Computed values

Compound, Space group, Theory, Result
cubic Laves phase CaPd2, -, r2SCAN, "solar absorptance αs (flat surface) 40 %; plasmonic quality factor −ε1/ε2 at 800 nm 0.34; reflectance R at λ = 800 nm 67 %; daylight transmittance at a film thickness of 10 nm 32 %; absolute reflectance anisotropy between polarizations at 800 nm 0 points; Ep,mid/Ep,max of the three principal plasma energies 1"
TiNbS4, P2/m, r2SCAN, "solar absorptance αs (flat surface) 63 %; daylight transmittance at a film thickness of 200 nm 0.0 %; Ep,mid/Ep,max of the three principal plasma energies 0.89; reflectance R at λ = 555 nm 36 %; plasmonic quality factor −ε1/ε2 at 555 nm 0.00; absolute reflectance anisotropy between polarizations at 555 nm 19 points"
rhombohedral PbTa2Te4, R-3m, r²SCAN+rVV10, solar absorptance αs (flat surface) 60 %; plasmonic quality factor −ε1/ε2 at 633 nm 0.00; reflectance R at λ = 633 nm 34 %; absolute reflectance anisotropy between polarizations at 633 nm 7 points
tetragonal MgAuIn, P4_2/mmc, r2SCAN, solar absorptance αs (flat surface) 22 %; plasmonic quality factor −ε1/ε2 at 633 nm 1.11; reflectance R at λ = 633 nm 73 %; daylight transmittance at a film thickness of 10 nm 30 %; absolute reflectance anisotropy between polarizations at 633 nm 4 points
tetragonal Cu8Sn, I4/mmm, r2SCAN, solar absorptance αs (flat surface) 20 %; plasmonic quality factor −ε1/ε2 at 633 nm 2.31; reflectance R at λ = 633 nm 81 %; luminous transmittance T_lum at a film thickness of 10 nm 45 %
orthorhombic ScSe2S, Cmcm, r2SCAN, solar absorptance αs (flat surface) 36 %; plasmonic quality factor −ε1/ε2 at 633 nm 2.11; reflectance R at λ = 633 nm 70 %; daylight transmittance at a film thickness of 10 nm 60 %
trigonal AgTe2, P-3m1, r²SCAN+rVV10, solar absorptance αs (flat surface) 23 %; plasmonic quality factor −ε1/ε2 at 633 nm 1.18; reflectance R at λ = 633 nm 79 %; daylight transmittance at a film thickness of 10 nm 19 %; absolute reflectance anisotropy between polarizations at 633 nm 7 points; mean imaginary relative permittivity ε″ due to interband transitions in the 800–2500 nm range 71.9
trigonal InTe2, P-3m1, r²SCAN+rVV10, solar absorptance αs (flat surface) 40 %; plasmonic quality factor −ε1/ε2 at 633 nm 0.00; reflectance R at λ = 633 nm 57 %; daylight transmittance at a film thickness of 10 nm 16 %; absolute reflectance anisotropy between polarizations at 633 nm 7 points
cubic CaHfRh2, Fm-3m, r2SCAN, "solar absorptance αs (flat surface) 40 %; plasmonic quality factor −ε1/ε2 at 633 nm 0.46; reflectance R at λ = 633 nm 56 %; daylight transmittance at a film thickness of 10 nm 41 %; absolute reflectance anisotropy between polarizations at 633 nm 0 points; Ep,mid/Ep,max of the three principal plasma energies 1"
BaGaGe, P-6m2, r2SCAN, solar absorptance αs (flat surface) 57 %; plasmonic quality factor −ε1/ε2 at 532 nm 0.00; reflectance R at λ = 532 nm 44 %; daylight transmittance at a film thickness of 10 nm 29 %; absolute reflectance anisotropy between polarizations at 532 nm 24 points
hexagonal HfTaB4, P6/mmm, r2SCAN, "solar absorptance αs (flat surface) 34 %; plasmonic quality factor −ε1/ε2 at 633 nm 0.45; reflectance R at λ = 633 nm 61 %; absolute reflectance anisotropy between polarizations at 633 nm 3 points; Ep,mid/Ep,max of the three principal plasma energies 1"
1T-niobium diselenide, -, r2SCAN, solar absorptance αs (flat surface) 57 %; daylight transmittance at a film thickness of 200 nm 1 %; reflectance R at λ = 633 nm 41 %; plasmonic quality factor −ε1/ε2 at 633 nm 0.00; absolute reflectance anisotropy between polarizations at 633 nm 25 points